Computed values

substitutional N replacing O at the monoclinic HfO$_2$ (101) twin boundary (charge -1, one solute atom per 0.82 nm²) was studied in PBEsol (remark: not checked against measurements; no finite-size charge correction), where its segregation energy at the most stable site, relative to a substitutional site in bulk HfO$_2$ (negative = favorable segregation) equals -0.17 eV.